Simulation summary

[r²SCAN] Y2MgCu3Ge4 (space group P-4m2): ħω_p = 4.20 eV, rms electron group velocity at EF = 7.06 ×10⁵ m/s, interconnect figure of merit ρλ = 21.5 ×10⁻¹⁶ Ω m², smallest principal plasma frequency = 2.14 eV, largest intraband plasma frequency = 4.91 eV, ρ × λ (best axis) = 16.3 ×10⁻¹⁶ Ω m²
[r²SCAN] Ni2Ta3Si (space group Fd-3m): ħω_p = 1.55 eV, rms electron group velocity at EF = 1.42 ×10⁵ m/s, interconnect figure of merit ρλ = 31.1 ×10⁻¹⁶ Ω m²
[r²SCAN] Rh4La3Ge4 (space group Immm): ħω_p = 2.81 eV, rms electron group velocity at EF = 3.52 ×10⁵ m/s, interconnect figure of merit ρλ = 23.4 ×10⁻¹⁶ Ω m², smallest principal plasma frequency = 1.87 eV, largest intraband plasma frequency = 3.30 eV, ρ × λ (best axis) = 16.7 ×10⁻¹⁶ Ω m²
[r²SCAN] La4IrIn2 (space group C2/m): ħω_p = 2.47 eV, rms electron group velocity at EF = 2.67 ×10⁵ m/s, interconnect figure of merit ρλ = 23.2 ×10⁻¹⁶ Ω m², smallest principal plasma frequency = 2.19 eV, largest intraband plasma frequency = 2.91 eV, ρ × λ (best axis) = 18.2 ×10⁻¹⁶ Ω m²
[r²SCAN] Mg8Rh4B (space group Fd-3m): ħω_p = 3.64 eV, rms electron group velocity at EF = 4.61 ×10⁵ m/s, interconnect figure of merit ρλ = 18.7 ×10⁻¹⁶ Ω m²
[r²SCAN] Pt2IrCa8 (space group Cm): ħω_p = 2.01 eV, rms electron group velocity at EF = 3.27 ×10⁵ m/s, interconnect figure of merit ρλ = 41.9 ×10⁻¹⁶ Ω m², smallest principal plasma frequency = 1.76 eV, largest intraband plasma frequency = 2.33 eV, ρ × λ (best axis) = 31.6 ×10⁻¹⁶ Ω m²
[r²SCAN] La3Zn4Al4 (space group Immm): ħω_p = 3.35 eV, rms electron group velocity at EF = 4.11 ×10⁵ m/s, interconnect figure of merit ρλ = 19.5 ×10⁻¹⁶ Ω m², smallest principal plasma frequency = 2.43 eV, largest intraband plasma frequency = 3.93 eV, ρ × λ (best axis) = 13.3 ×10⁻¹⁶ Ω m²
[r²SCAN] La12Co6Bi (space group Im-3): ħω_p = 1.93 eV, rms electron group velocity at EF = 2.64 ×10⁵ m/s, interconnect figure of merit ρλ = 37.3 ×10⁻¹⁶ Ω m², transport spin polarisation = 10 %
[r²SCAN] GaZnHf6 (space group P4/mmm): ħω_p = 3.51 eV, rms electron group velocity at EF = 3.24 ×10⁵ m/s, interconnect figure of merit ρλ = 14.3 ×10⁻¹⁶ Ω m², smallest principal plasma frequency = 3.44 eV, largest intraband plasma frequency = 3.64 eV, ρ × λ (best axis) = 14.0 ×10⁻¹⁶ Ω m²
[r²SCAN] SnZnNi (space group P4/nmm): ħω_p = 6.16 eV, rms electron group velocity at EF = 6.90 ×10⁵ m/s, interconnect figure of merit ρλ = 9.35 ×10⁻¹⁶ Ω m², smallest principal plasma frequency = 6.14 eV, largest intraband plasma frequency = 6.18 eV, ρ × λ (best axis) = 9.01 ×10⁻¹⁶ Ω m²
[r²SCAN] In3Ca4 (space group R-3): ħω_p = 2.73 eV, rms electron group velocity at EF = 4.23 ×10⁵ m/s, interconnect figure of merit ρλ = 30.1 ×10⁻¹⁶ Ω m², smallest principal plasma frequency = 2.71 eV, largest intraband plasma frequency = 2.74 eV, ρ × λ (best axis) = 30.1 ×10⁻¹⁶ Ω m²
[r²SCAN] V4W3Cr2 (space group C2/m): ħω_p = 5.65 eV, rms electron group velocity at EF = 4.73 ×10⁵ m/s, interconnect figure of merit ρλ = 8.07 ×10⁻¹⁶ Ω m², smallest principal plasma frequency = 5.43 eV, largest intraband plasma frequency = 5.97 eV, ρ × λ (best axis) = 7.45 ×10⁻¹⁶ Ω m²
[r²SCAN] Mn2TiB2 (space group I4/mmm): ħω_p = 2.99 eV, rms electron group velocity at EF = 2.36 ×10⁵ m/s, interconnect figure of merit ρλ = 13.9 ×10⁻¹⁶ Ω m², smallest principal plasma frequency = 2.74 eV, largest intraband plasma frequency = 3.43 eV, ρ × λ (best axis) = 10.5 ×10⁻¹⁶ Ω m²
[r²SCAN] CuAg6S4 (space group C2): ħω_p = 1.59 eV, rms electron group velocity at EF = 2.14 ×10⁵ m/s, interconnect figure of merit ρλ = 46.0 ×10⁻¹⁶ Ω m², smallest principal plasma frequency = 1.18 eV, largest intraband plasma frequency = 1.97 eV, ρ × λ (best axis) = 32.4 ×10⁻¹⁶ Ω m²
[r²SCAN] hexagonal Mn3Sn (space group P63/mmc): ħω_p = 1.87 eV, rms electron group velocity at EF = 1.70 ×10⁵ m/s, interconnect figure of merit ρλ = 26.4 ×10⁻¹⁶ Ω m², smallest principal plasma frequency = 1.87 eV, largest intraband plasma frequency = 1.88 eV, ρ × λ (best axis) = 24.8 ×10⁻¹⁶ Ω m²
[r²SCAN] VWB3 (space group Cmcm): ħω_p = 5.22 eV, rms electron group velocity at EF = 5.09 ×10⁵ m/s, interconnect figure of merit ρλ = 9.79 ×10⁻¹⁶ Ω m², smallest principal plasma frequency = 4.14 eV, largest intraband plasma frequency = 5.89 eV, ρ × λ (best axis) = 7.74 ×10⁻¹⁶ Ω m²